Computed values

Compound & Space group & System & Functional & Remark & Result & measured \\
\hline
gamma′-GaSe & R-3m, no. 166 & freestanding sheet, 1L nanosheet & rev-vdW-DF2 & - & E_vac − E_CBM 4.24 eV & GaSe (phase not stated): electron affinity = 3.35 eV \\
TaPtSe2Te2 & P-3m1, no. 164 & neutral selenium on the platinum site, 24 atoms per supercell, pure elements as reference & optPBE-vdW & doubtful: it includes the strain energy of another functional's geometry & formation enthalpy 1.63 eV & - \\
PtOF2 & - & Cl substituting for F (2-fold site) in a sheet, 1 in 16 & r2SCAN & doubtful: the cell isn't fully relaxed & E_vac − E_CBM 7.79 eV & - \\
molybdenum vanadium platinum selenide MoVPt2Se8 & P2, no. 3 & neutral selenium monovacancy (site 2 of 4), cell size N_atoms = 24 & r²SCAN+rVV10 & - & mean outward relaxation of the nearest neighbours around the defect 0.119 Å; maximum host-atom displacement 0.396 Å & - \\
Nb2Co3Sn & - & (10-10) film, about 9 Å thick (on the ordered crystal's own axes), with Pt for the outermost Co & PBEsol & - & work function φ 4.72 eV & - \\
Ba2PI & R-3m, no. 166 & - & r²SCAN+SOC & doubtful: it includes the strain energy of another functional's geometry & formation energy -1.77 eV per atom & - \\
β-Nb2C & P-31m & La substituting for Nb, 5.56% La & HSE06 & - & mean density of states in a window of roughly ±0.4 eV centred on EF 0.414 states/eV per atom & - \\
La-Pt-Pd compound La2PtPd & R-3m, no. 166 & (11-20)-oriented surface, 8.4 Å thick & r2SCAN & - & surface energy 1.03 J/m2 & - \\
Y8GaSe4S3 & R-3m, no. 166 & bromine on the selenium site (site 2 of 2), substitution level 1/8 & r2SCAN & - & length of lattice vector a 8.020 Å; c-axis length 20.08 Å; average distance from the dopant site to its 6 nearest neighbors 3.063 Å; relative change in volume per atom 0.434 % & - \\
ordered Ta0.75Nb0.25Mo & P4/mmm, no. 123 & titanium on the tantalum site (site 3 of 3), substitution level 1/12 & PBEsol & - & mean density of states in a window of roughly ±0.4 eV centred on EF 0.749 states/eV per atom & - \\
lutetium thallium fluoride Lu2TlF7 & Cmmm, no. 65 & (100)-oriented surface, 10.3 Å thick & HSE06 & - & calculated band gap Eg 6.43 eV & - \\
Nb-Cu-Al compound NbCuAl & I4mm, no. 107 & (110)-oriented surface, 8.1 Å thick & r²SCAN+SOC & - & work function φ 4.32 eV & - \\
rutile-type CaCl2 & - & (101)-oriented surface, 10.4 Å thick & HSEsol & - & E_vac − E_CBM 1.86 eV & - \\
Ru-Pt compound Ru5Pt4 & I4/mmm, no. 139 & (001)-oriented surface, 3.8 Å thick & r2SCAN & - & mean density of states in a window of roughly ±0.2 eV centred on EF 1.205 states/eV per atom & - \\
Y-Ru-Sn compound YRuSn2 & - & (001) slab, slab thickness of about 11 Å, indexed in the ordered cell, Sn atoms nearest the surface replaced with Pb & r2SCAN & - & work function φ 3.90 eV & - \\
ZrS2Br2 & - & neutral sulfur monovacancy (site 1 of 2) in a sheet, 30 atoms per supercell, pure elements as reference & PBEsol & - & formation enthalpy 0.48 eV & - \\
Co-Pt-Cu compound CoPt2Cu4 & Immm, no. 71 & - & WC & - & mean density of states in a window of roughly ±0.2 eV centred on EF 0.882 states/eV per atom; spin polarization near the Fermi level -62.03 %; largest atomic spin magnetic moment 1.767 μ_B & - \\
hexagonal Mg3BN3 & - & molybdenum on the magnesium site (4-fold site), substitution level 1/24 & r²SCAN+rVV10 & - & total spin moment ms of the cell 2 μ_B & - \\
In4Bi3SbO8 & R-3m, no. 166 & - & HSEsol & doubtful & mean density of states in a window of roughly ±0.4 eV centred on EF 0.152 states/eV per atom & - \\
La6CoTe2 & P31m & Sr substituting for La (13-fold site), 1 in 18 & HSE06 & doubtful: the cells may differ in a second way, such as a distortion that only some of them made, so their differences needn't come from the stated change & substitutional energy 0.49 eV & - \\
ZrCuSn & P-6m2 & (11-20) surface, 6.6 Å film & HSE06 & - & mean density of states in a window of roughly ±0.2 eV centred on EF 0.496 states/eV per atom & - \\
W2MoS5Te & P3m1, no. 156 & neutral sulfur monovacancy (site 3 of 5), 36 atoms per supercell, pure elements as reference & rVV10 & - & formation enthalpy 3.47 eV & - \\
magnesium lanthanum nickel phosphide MgLaNi2P2 & P-3m1, no. 164 & (11-20)-oriented surface, 7.9 Å thick & LDA & doubtful: it includes the strain energy of another functional's geometry & surface energy 1.31 J/m2 & - \\
barium gadolinium gold selenide BaGdAuSe3 & Cmcm, no. 63 & neutral selenium monovacancy (next to 2 Au, 2 Ba and 2 Gd), cell size N_atoms = 36 & optPBE-vdW & - & total spin moment ms of the cell 42 μ_B; largest atomic spin magnetic moment 6.748 μ_B & - \\
Sc3Au2Al3Zn & Cm & - & r²SCAN+SOC & - & formation energy -0.71 eV per atom & - \\
chromium silicide Cr3Si4 & I4/mmm, no. 139 & (110)-oriented surface, 10.7 Å thick & HSE06 & doubtful: it includes the strain energy of another functional's geometry & surface energy 2.14 J/m2 & - \\
Zn3S2Se & P3m1, no. 156 & (11-20)-oriented surface, 5.8 Å thick & PBEsol+D3(BJ) & - & calculated band gap Eg 2.25 eV & - \\
V-Pd-Au compound V2Pd5Au & I4/mmm, no. 139 & - & SevenNet-0 (machine-learned potential) & not the ground state & formation energy -0.20 eV per atom & - \\
Sc6Te2Se & C2/m, no. 12 & - & PBEsol & - & Debye characteristic temperature from elastic data 341.6 K & - \\
Y4SnN2S & P-6m2, no. 187 & - & LDA & - & mean density of states in a window of roughly ±0.4 eV centred on EF 0.328 states/eV per atom & - \\
zirconium nickel silicide Zr6NiSi5 & C2/m, no. 12 & dopants on nearby sites & LDA & doubtful: it includes the strain energy of another functional's geometry & defect pairing energy (negative when pairing is favourable) 0.878 eV & - \\
Hf-Tl-Ga compound HfTl2Ga & Fmmm, no. 69 & - & r2SCAN & - & bulk modulus 81 GPa & - \\